DFT results

When CeRh2Si [Cmcm] is calculated with DFT (r2SCAN), the PDOS(EF) of cerium 5d orbitals per eV per atom of Ce is 0.36, the PDOS(EF) of cerium 4f orbitals per eV per atom of Ce is 2.60, the PDOS(EF) of rhodium 4d orbitals per eV per atom of Rh is 0.27 and the PDOS(EF) of silicon 3p orbitals per eV per atom of Si is 0.18.

When CuMnSe4 [P21/c] is calculated with DFT (r2SCAN), the cell volume per atom is 20 Å^3/atom.

We ran DFT (r2SCAN) on Cu3FeS4 [P-43m, No. 215] and found that its cell volume per atom is 19 Å^3/atom.

We ran r2SCAN+rVV10 on CuRe2O8·4H2O [P-1, No. 2] and found that its cell volume per atom is 11 Å^3/atom.

When NpMn2Si2 [I4/mmm] is calculated with DFT (r2SCAN), the Np 6d orbital occupancy per atom is 2.7, the neptunium 6d band centre (filled states only, Fermi level at zero) is -2.92 eV, the Np 5f orbital occupancy per atom is 4.1, the neptunium 5f band centre (filled states only, Fermi level at zero) is -0.89 eV, the Mn 3d orbital occupancy per atom is 5.7 and the manganese 3d band centre (filled states only, Fermi level at zero) is -2.78 eV.

When Y3Pt2Sn3 [P-62m, No. 189] is calculated with DFT (r2SCAN), the Bader partial charge averaged over Y sites is 1.72 e, the Bader partial charge averaged over Pt sites is -1.78 e and the Bader partial charge averaged over Sn sites is -0.53 e.

We ran r2SCAN + SOC on MgP6N12H4 [Cmce] and found that its energy separation of the spin-split valence bands is 0.00 meV, its linear-in-k valence-band spin-splitting parameter is 0.00 eV Å, its magnitude of the conduction-band spin splitting is 0.00 meV and its CB spin-splitting coefficient α is 0.00 eV Å.

We ran r2SCAN+U on CrW3(PO4)6 [P1, No. 1] and found that its O 2p orbital occupancy per atom is 5.0 and its occupied O 2p band center relative to the valence band maximum is -4.78 eV.

When C11H8F7N2O3PS [Pc, No. 7] is calculated with r2SCAN+rVV10 shifted to the HSE06 gap, the refractive index n (λ → ∞) is 1.67, the high-frequency dielectric constant ε∞ is 2.80, the refractive index at 589 nm is 1.71, the long-wavelength refractive-index anisotropy is 0.222, the Δn at 589 nm is 0.250 and the Abbe number Vd is 25.

When BaAu6Sb2 [P4/mmm, No. 123] is calculated with DFT (r2SCAN), the main component Vzz of the EFG tensor at Ba is -1.57 ×10²¹ V/m², the EFG asymmetry (Ba) is 0.00, the absolute value of the nuclear quadrupole coupling constant of barium is 8.97 MHz, the highest ν_NQR(Ba) is 4.48 MHz, the main component Vzz of the EFG tensor at Sb is 15.7 ×10²¹ V/m² and the EFG asymmetry (Sb) is 0.00.

When Ba2RhGa3 [P6_3/mmc, No. 194] is calculated with DFT (r2SCAN), the (ρλ)_max (worst transport axis) is 19.4 ×10⁻¹⁶ Ω m².

We ran DFT (r2SCAN) on LiNb8O14 [Pbam, No. 55] and found that its PDOS(EF) of niobium 4d orbitals per eV per atom of Nb is 0.40 and its PDOS(EF) of oxygen 2p orbitals per eV per atom of O is 0.045.